Calculated properties

r²SCAN+rVV10 gives S adsorbed on clean Al(100), coverage 9.4 nm⁻² (1.27 nm² cell) (remark: a rebuilt layer, which a real surface needn't reach) a mean Bader charge before the modification (lifted surface Al bonded to 4 S of the added atoms) of 0.00 e, a mean Bader charge after the modification (lifted surface Al bonded to 4 S of the added atoms) of 2.33 e, a mean length of the intact back bonds to Al before the modification (lifted surface Al bonded to 4 S of the added atoms) of 2.820 Å and a mean length of the intact back bonds to Al after the modification (lifted surface Al bonded to 4 S of the added atoms) of 3.125 Å.

r²SCAN+rVV10 gives initially clean anatase TiO2(001) after adsorption of 0.8 HF/nm² (1.28 nm² cell) (remark: a rebuilt layer, which a real surface needn't reach; the starting surface has a lower form) a mean Bader charge before the modification (surface O bonded to 1 H of the added atoms) of -1.10 e, a mean Bader charge after the modification (surface O bonded to 1 H of the added atoms) of -1.12 e, a mean length of the intact back bonds to Ti before the modification (surface O bonded to 1 H of the added atoms) of 1.742 Å and a mean length of the intact back bonds to Ti after the modification (surface O bonded to 1 H of the added atoms) of 1.797 Å.

r²SCAN+rVV10 predicts that S adsorbed on clean Ir(100), coverage 10.2 nm⁻² (1.18 nm² cell) has a mean Bader charge before the modification (surface Ir bonded to 2 S of the added atoms) of -0.06 e, a mean Bader charge after the modification (surface Ir bonded to 2 S of the added atoms) of 0.14 e, a mean length of the intact back bonds to Ir before the modification (surface Ir bonded to 2 S of the added atoms) of 2.673 Å and a mean length of the intact back bonds to Ir after the modification (surface Ir bonded to 2 S of the added atoms) of 2.701 Å.

r²SCAN+rVV10 predicts that the clean rutile GeO2(110) surface after O → 2 Br exchange at 5.6 O sites per nm² (1.07 nm² cell) (remark: a rebuilt layer, which a real surface needn't reach; sensitive to the slab's thickness) has a mean Bader charge before the modification (surface Ge bonded to 1 Br of the added atoms) of 2.56 e, a mean Bader charge after the modification (surface Ge bonded to 1 Br of the added atoms) of 2.27 e, a mean length of the intact back bonds to O before the modification (surface Ge bonded to 1 Br of the added atoms) of 1.977 Å and a mean length of the intact back bonds to O after the modification (surface Ge bonded to 1 Br of the added atoms) of 1.762 Å.

r²SCAN+rVV10 gives 7.5 F/nm² adsorbed on the initially bare 4H-SiC (11-20) surface (1.07 nm² cell) a mean Bader charge before the modification (surface Si bonded to 1 F of the added atoms) of 2.75 e, a mean Bader charge after the modification (surface Si bonded to 1 F of the added atoms) of 3.07 e, a mean length of the intact back bonds to C before the modification (surface Si bonded to 1 F of the added atoms) of 1.792 Å and a mean length of the intact back bonds to C after the modification (surface Si bonded to 1 F of the added atoms) of 1.848 Å.

r²SCAN+rVV10 gives GaN(0001), with three F for every four top Ga atoms, after adsorbing 1.9 HF per nm² (1.05 nm² cell) (remark: a rebuilt layer, which a real surface needn't reach; the polar slab has an unscreened field) a mean Bader charge before the modification (surface Ga bonded to 1 F of the added atoms) of 1.77 e, a mean Bader charge after the modification (surface Ga bonded to 1 F of the added atoms) of 1.87 e, a mean length of the intact back bonds to F, N before the modification (surface Ga bonded to 1 F of the added atoms) of 1.966 Å and a mean length of the intact back bonds to F, N after the modification (surface Ga bonded to 1 F of the added atoms) of 1.994 Å.

r²SCAN+rVV10 gives Si0.5Ge0.5(100)-(2×1) precovered with 1 ML H (one per dimer atom), after adsorptive uptake of 19.6 O/nm² (1.23 nm² cell) (remark: a rebuilt layer, which a real surface needn't reach; one random arrangement of the alloy) a mean Bader charge before the modification (lifted surface Si bonded to 4 O of the added atoms) of 0.63 e and a mean Bader charge after the modification (lifted surface Si bonded to 4 O of the added atoms) of 3.34 e.

r²SCAN+rVV10 gives S adsorbed on clean Au(100), coverage 5.9 nm⁻² (1.34 nm² cell) (remark: a rebuilt layer, which a real surface needn't reach) a mean Bader charge before the modification (lifted surface Au bonded to 2 S of the added atoms) of -0.04 e, a mean Bader charge after the modification (lifted surface Au bonded to 2 S of the added atoms) of 0.16 e, a mean length of the intact back bonds to Au before the modification (lifted surface Au bonded to 2 S of the added atoms) of 2.898 Å and a mean length of the intact back bonds to Au after the modification (lifted surface Au bonded to 2 S of the added atoms) of 2.895 Å.

r²SCAN+rVV10 gives restructured low-cristobalite SiO2(101) carrying NH2, after uptake of 4.9 HF nm⁻² (1.63 nm² cell) (remark: the surface is metastable, as it has a lower form) a mean Bader charge before the modification (surface Si bonded to 1 F of the added atoms) of 3.33 e, a mean Bader charge after the modification (surface Si bonded to 1 F of the added atoms) of 3.37 e, a mean length of the intact back bonds to O before the modification (surface Si bonded to 1 F of the added atoms) of 1.622 Å and a mean length of the intact back bonds to O after the modification (surface Si bonded to 1 F of the added atoms) of 1.606 Å.

r²SCAN+rVV10 predicts that H/NbN(100) with 10.3 H atoms nm⁻² adsorbed on the originally clean surface (0.78 nm² cell) (remark: a rebuilt layer, which a real surface needn't reach) has a mean Bader charge before the modification (lifted surface N bonded to 3 H of the added atoms) of -1.72 e, a mean Bader charge after the modification (lifted surface N bonded to 3 H of the added atoms) of -1.18 e, a mean length of the intact back bonds to Nb before the modification (lifted surface N bonded to 3 H of the added atoms) of 2.236 Å and a mean length of the intact back bonds to Nb after the modification (lifted surface N bonded to 3 H of the added atoms) of 2.281 Å.

r²SCAN+rVV10 gives bare 2×2-reconstructed Si(111) containing adatoms and rest atoms, following fluorine adsorption to 3.9 × 10¹⁴ cm⁻² (1.53 nm² cell) a mean Bader charge before the modification (surface Si bonded to 1 F of the added atoms) of 0.24 e, a mean Bader charge after the modification (surface Si bonded to 1 F of the added atoms) of 0.92 e, a mean length of the intact back bonds to Si before the modification (surface Si bonded to 1 F of the added atoms) of 2.410 Å and a mean length of the intact back bonds to Si after the modification (surface Si bonded to 1 F of the added atoms) of 2.430 Å.

r²SCAN+rVV10 predicts that initially bare ZrN(100), after replacing 7.2 N per nm² by 2 O each (0.84 nm² cell) (remark: a rebuilt layer, which a real surface needn't reach) has a mean Bader charge before the modification (surface Zr bonded to 1 O of the added atoms) of 1.91 e, a mean Bader charge after the modification (surface Zr bonded to 1 O of the added atoms) of 2.06 e, a mean length of the intact back bonds to N before the modification (surface Zr bonded to 1 O of the added atoms) of 2.288 Å and a mean length of the intact back bonds to N after the modification (surface Zr bonded to 1 O of the added atoms) of 2.281 Å.

r²SCAN+rVV10 gives initially bare bixbyite Y2O3(111), after adsorbing 3.1 HBr per nm² (1.94 nm² cell) (remark: a rebuilt layer, which a real surface needn't reach) a mean Bader charge before the modification (surface O bonded to 1 H of the added atoms) of -1.45 e, a mean Bader charge after the modification (surface O bonded to 1 H of the added atoms) of -1.36 e, a mean length of the intact back bonds to Y before the modification (surface O bonded to 1 H of the added atoms) of 2.198 Å and a mean length of the intact back bonds to Y after the modification (surface O bonded to 1 H of the added atoms) of 2.413 Å.

r²SCAN+rVV10 gives SrO-terminated tetragonal SrTiO3(001), initially bare, with 5.0 O per nm² each replaced by 2 Cl (1.21 nm² cell) (remark: a rebuilt layer, which a real surface needn't reach) a mean Bader charge before the modification (surface Ti bonded to 1 Cl of the added atoms) of 2.32 e, a mean Bader charge after the modification (surface Ti bonded to 1 Cl of the added atoms) of 2.29 e, a mean length of the intact back bonds to O before the modification (surface Ti bonded to 1 Cl of the added atoms) of 1.957 Å and a mean length of the intact back bonds to O after the modification (surface Ti bonded to 1 Cl of the added atoms) of 1.927 Å.

r²SCAN+rVV10 gives a rearranged form of fluorinated hexagonal La2O3(0001), with F, after adsorbing 6.7 HF per nm² (1.20 nm² cell) (remark: a rebuilt layer, which a real surface needn't reach) a mean Bader charge before the modification (surface La bonded to 1 F of the added atoms) of 2.20 e, a mean Bader charge after the modification (surface La bonded to 1 F of the added atoms) of 2.23 e, a mean length of the intact back bonds to F, O before the modification (surface La bonded to 1 F of the added atoms) of 2.440 Å and a mean length of the intact back bonds to F, O after the modification (surface La bonded to 1 F of the added atoms) of 2.463 Å.

r²SCAN+rVV10 predicts that initially bare Rh(100), after adsorbing 0.9 I per nm² (1.15 nm² cell) (remark: its electronic state is in doubt) has a mean Bader charge before the modification (surface Rh bonded to 1 I of the added atoms) of -0.04 e, a mean Bader charge after the modification (surface Rh bonded to 1 I of the added atoms) of -0.02 e, a mean length of the intact back bonds to Rh before the modification (surface Rh bonded to 1 I of the added atoms) of 2.650 Å and a mean length of the intact back bonds to Rh after the modification (surface Rh bonded to 1 I of the added atoms) of 2.677 Å.